Calculated properties

1. PS3Tl (space group Immm), (110) surface plane, 15.4 Å slab: HSE06 CBM depth below vacuum 3.38 eV
2. Sr2AuBi, (110) film, about 8 Å thick, with As for the outermost Bi: HSE12s+SOC CBM depth below vacuum 2.67 eV
3. Bi2Cs2HgRb2 (space group R-3m), (11-20) surface plane, 6.4 Å slab: LDA CBM depth below vacuum 1.98 eV
4. CsGaSe2 (space group C2/c), (100) surface plane, 10.5 Å slab: HSE06 CBM depth below vacuum 2.36 eV